Calculated properties

an isolated pair of neutral Si and Sn atoms, lowest electronic state found, relative to the separate atoms | scalar-relativistic LDA (remark: not checked against measurements; the basis may hold a barely bound electron too tightly) | pair interaction energy at an interatomic distance of 0.45 Å: 1762.1 eV
isolated neutral K–Kr atom pair, lowest-energy electronic solution found, vs. two non-interacting atoms | scalar-relativistic Hartree-Fock (remark: not checked against measurements) | pair interaction energy at an interatomic distance of 2 Å: 6.582 eV | pair interaction energy at an interatomic distance of 2.2 Å: 3.502 eV | pair interaction energy at an interatomic distance of 2.4 Å: 1.870 eV | pair interaction energy at an interatomic distance of 2.6 Å: 1.019 eV | pair interaction energy at an interatomic distance of 2.8 Å: 0.580 eV | pair interaction energy at an interatomic distance of 3 Å: 0.353 eV
isolated neutral Mo–Lu atom pair, lowest-energy electronic solution found, vs. two non-interacting atoms | scalar-relativistic ωB97M-V (remark: not checked against measurements) | pair interaction energy at an interatomic distance of 1.4 Å: 29.49 eV | pair interaction energy at an interatomic distance of 1.5 Å: 17.56 eV | pair interaction energy at an interatomic distance of 1.6 Å: 10.23 eV | pair interaction energy at an interatomic distance of 1.8 Å: 2.873 eV | pair interaction energy at an interatomic distance of 2 Å: 0.142 eV | pair interaction energy at an interatomic distance of 2.2 Å: -0.689 eV
isolated neutral Cu–Ga atom pair, lowest-energy electronic solution found, vs. two non-interacting atoms | scalar-relativistic r2SCAN (remark: not checked against measurements) | pair interaction energy at an interatomic distance of 1.2 Å: 35.08 eV | pair interaction energy at an interatomic distance of 1.3 Å: 21.17 eV | pair interaction energy at an interatomic distance of 1.4 Å: 12.59 eV | pair interaction energy at an interatomic distance of 1.5 Å: 6.966 eV | pair interaction energy at an interatomic distance of 1.6 Å: 3.367 eV | pair interaction energy at an interatomic distance of 1.8 Å: -0.422 eV
isolated neutral In–Re atom pair, lowest-energy electronic solution found, vs. two non-interacting atoms | scalar-relativistic PBE0 (remark: not checked against measurements) | pair interaction energy at an interatomic distance of 0.9 Å: 443.1 eV | pair interaction energy at an interatomic distance of 1 Å: 278.1 eV
isolated neutral S–Fe atom pair, lowest-energy electronic solution found, vs. two non-interacting atoms | scalar-relativistic r2SCAN (remark: not checked against measurements) | pair interaction energy at an interatomic distance of 0.2 Å: 7956.7 eV | pair interaction energy at an interatomic distance of 0.25 Å: 5037.9 eV | pair interaction energy at an interatomic distance of 0.3 Å: 3292.2 eV | pair interaction energy at an interatomic distance of 0.35 Å: 2235.6 eV | pair interaction energy at an interatomic distance of 0.4 Å: 1560.9 eV | pair interaction energy at an interatomic distance of 0.45 Å: 1117.6 eV
isolated neutral Kr–Mo atom pair, lowest-energy electronic solution found, vs. two non-interacting atoms | scalar-relativistic LDA (remark: not checked against measurements) | pair interaction energy at an interatomic distance of 2.2 Å: 1.623 eV | pair interaction energy at an interatomic distance of 2.4 Å: 0.661 eV | pair interaction energy at an interatomic distance of 2.6 Å: 0.222 eV | pair interaction energy at an interatomic distance of 2.8 Å: 0.028 eV | pair interaction energy at an interatomic distance of 3 Å: -0.054 eV | pair interaction energy at an interatomic distance of 3.25 Å: -0.087 eV
isolated neutral He–Cr atom pair, lowest-energy electronic solution found, vs. two non-interacting atoms | scalar-relativistic MP2 (remark: not checked against measurements) | pair interaction energy at an interatomic distance of 0.3 Å: 492.7 eV | pair interaction energy at an interatomic distance of 0.35 Å: 336.9 eV | pair interaction energy at an interatomic distance of 0.4 Å: 236.8 eV | pair interaction energy at an interatomic distance of 0.45 Å: 171.0 eV | pair interaction energy at an interatomic distance of 0.5 Å: 126.8 eV | pair interaction energy at an interatomic distance of 0.6 Å: 74.91 eV
isolated neutral Sc–I atom pair, lowest-energy electronic solution found, vs. two non-interacting atoms | scalar-relativistic Hartree-Fock (remark: not checked against measurements) | pair interaction energy at an interatomic distance of 0.6 Å: 1068.8 eV | pair interaction energy at an interatomic distance of 0.7 Å: 638.0 eV | pair interaction energy at an interatomic distance of 0.8 Å: 409.2 eV | pair interaction energy at an interatomic distance of 0.9 Å: 276.2 eV | pair interaction energy at an interatomic distance of 1 Å: 191.4 eV | pair interaction energy at an interatomic distance of 1.1 Å: 131.3 eV
isolated neutral Nb–Sn atom pair, lowest-energy electronic solution found, vs. two non-interacting atoms | scalar-relativistic PBE0 (remark: not checked against measurements) | pair interaction energy at an interatomic distance of 1.4 Å: 46.76 eV | pair interaction energy at an interatomic distance of 1.5 Å: 30.86 eV | pair interaction energy at an interatomic distance of 1.6 Å: 20.17 eV | pair interaction energy at an interatomic distance of 1.8 Å: 7.975 eV | pair interaction energy at an interatomic distance of 2 Å: 1.958 eV | pair interaction energy at an interatomic distance of 2.2 Å: -0.573 eV
isolated neutral Al–Nb atom pair, lowest-energy electronic solution found, vs. two non-interacting atoms | scalar-relativistic Hartree-Fock (remark: not checked against measurements) | pair interaction energy at an interatomic distance of 1.8 Å: 4.795 eV | pair interaction energy at an interatomic distance of 2 Å: 1.755 eV | pair interaction energy at an interatomic distance of 2.2 Å: 0.208 eV | pair interaction energy at an interatomic distance of 2.4 Å: -0.452 eV
isolated neutral Cu–Sr atom pair, lowest-energy electronic solution found, vs. two non-interacting atoms | scalar-relativistic LDA (remark: not checked against measurements) | pair interaction energy at an interatomic distance of 0.6 Å: 989.0 eV | pair interaction energy at an interatomic distance of 0.7 Å: 547.2 eV | pair interaction energy at an interatomic distance of 0.8 Å: 308.5 eV | pair interaction energy at an interatomic distance of 0.9 Å: 182.4 eV | pair interaction energy at an interatomic distance of 1 Å: 112.0 eV | pair interaction energy at an interatomic distance of 1.1 Å: 70.35 eV